Computed values

crystal	symmetry	system	functional	remark	result
tantalum niobium molybdenum phosphide Ta₂Nb₂MoP₅	#187	P6̄m2 ordering, 0% unlike pairs	DFT-PBEsol	-	E_form -1.00 eV/atom
BaLaNO	R3m	-2.4% biaxial strain in the (0001) plane	MACE-MPA-0 (machine-learned potential)	-	average volume per atom 19.4 Å^3/atom
Mn-Ir-Ni-Al compound MnIrNiAl	#47	-	PBEsol+SOC	-	density of electronic states g(E) within roughly 0.2 eV on either side of the Fermi level 0.450 states/eV per atom; highest spin moment of any atom 3.384 μB; largest absolute orbital contribution to an atom's magnetic moment 0.034 μB
manganese chromium boride Mn₂CrB₆	#191	-	MACE-MPA-0 (machine-learned potential)	-	lowest zone-centre optic mode frequency (negative when imaginary) 133.6 1/cm
YSbO₄	#141	-	DFT-HSE06	-	theoretical band-gap energy 4.27 eV
Pt₂V₂S₆TeSe	#8	constrained to the Nb₂Pt₂S₆TeSe lattice	vdW-DF	-	net spin moment 0.17 μB/atom
chromium hafnium selenide Cr₄HfSe₈	#164	-	mBEEF	doubtful: it includes the strain energy of another functional's geometry	E_form -0.78 eV/atom
Cs2PdF6	Fm-3m	on the lattice of Fr2PdF6	DFT-r2SCAN	-	bulk modulus 13 GPa
VZrS₃Se	#6	-	rVV10	-	net spin moment 0.17 μB/atom
beryllium mercury zinc selenide BeHgZn₃Se₅	#5	C2 ordering, 50% unlike pairs	DFT-r2SCAN	-	electron effective mass 0.13 m_e
carbon disulphide (CS₂)	#136	under an applied pressure of 2 GPa	HLE16	doubtful	electron effective mass 2.12 m_e
Cu-Ag compound CuAg₇	#139	-	DFT-PBEsol	doubtful	density of electronic states g(E) within roughly 0.4 eV on either side of the Fermi level 0.293 states/eV per atom
Ta-Nb-Mn compound TaNbMn	#74	(100)-layered antiferromagnetic order	DFT-r2SCAN	-	density of electronic states g(E) within roughly 0.4 eV on either side of the Fermi level 0.923 states/eV per atom; highest spin moment of any atom 1.705 μB
cobalt lithium silicide Co₂LiSi	#225	-	HSEsol	-	stiffness matrix element C44 162.4 GPa; Poisson's ratio from the Hill-averaged bulk and shear moduli 0.205; longitudinal sound velocity v_l (polycrystalline) 7.916 km s⁻¹; S-wave velocity of the polycrystalline material 4.821 km s⁻¹; θ_D from elastic constants 748.5 K
Pt5ZnAl2	Cmmm	-	DFT (LDA)	doubtful: it includes the strain energy of another functional's geometry	E_form -0.79 eV/atom
calcium lead chloride Ca₂PbCl₆	#162	(0001) biaxial strain, ε_∥ = +1.5%, ε_⊥ = 0	r2SCAN+D3(BJ)	-	strain energy E_s 1.856 meV/atom; half-trace of the in-plane stress tensor (compression negative) 0.886 GPa
NbAu4	I4/mmm	-	PBEsol+SOC	-	density of electronic states g(E) within roughly 0.2 eV on either side of the Fermi level 0.486 states/eV per atom
Ti-Ru compound Ti₇Ru	#139	-	DFT-HSE06	-	density of electronic states g(E) within roughly 0.2 eV on either side of the Fermi level 1.125 states/eV per atom
In₄Ga₃P₅Bi₂	#160	-	DFT-r2SCAN	-	E_form -0.04 eV/atom
Si₃Cr₂C₂N₃	#160	under an applied pressure of 16 GPa	PET-OMat-S (machine-learned potential)	-	average volume per atom 7.8 Å^3/atom
Ce-Fe-Ga compound CeFeGa₂	#63	-	DFT-PBEsol	-	theoretical band-gap energy 0.00 eV
HgCd3S2Se2	R3m	-	DFT-r2SCAN	-	average volume per atom 27.3 Å^3/atom
C₁₆H₂₀Te₂	#2	-	rVV10	-	average volume per atom 10.2 Å^3/atom
lead bismuth oxide PbBi₂O₆	#162	-	DFT-r2SCAN	-	E_form -1.02 eV/atom
lanthanum manganese oxide La₂MnO₄	#139	-	DFT-PBEsol	-	density of electronic states g(E) within roughly 0.2 eV on either side of the Fermi level 0.331 states/eV per atom; spin polarization near E_F -62.25 %; highest spin moment of any atom 3.222 μB
C₅H₈Te₃	#15	-	HSE06+D3	-	electron effective mass 1.02 m_e
yttrium gallium nitride Y₆Ga₂N	#225	-	DFT-PBEsol	-	average volume per atom 23.1 Å^3/atom
lead manganese magnesium fluoride PbMnMgF₆	#149	-	rSCAN	-	electron effective mass 0.67 m_e
Y-Ru-Ni compound Y₄RuNi₃	#123	-	OFR2	-	theoretical band-gap energy 0.00 eV
iridium silicide Ir₃Si	#140	+1.5% biaxial strain parallel to (001)	DFT-PBEsol	-	density of electronic states g(E) within roughly 0.2 eV on either side of the Fermi level 0.643 states/eV per atom; strain energy E_s 9.306 meV/atom; half-trace of the in-plane stress tensor (compression negative) 7.013 GPa
cesium iron hydride Cs₂FeH₄	#139	-	SevenNet-0 (machine-learned potential)	-	E_form -0.02 eV/atom
Mo₃Se₂S₂	#12	constrained to the Bi₃Se₂S₂ lattice	DFT-PBEsol	-	net spin moment 1.42 μB/atom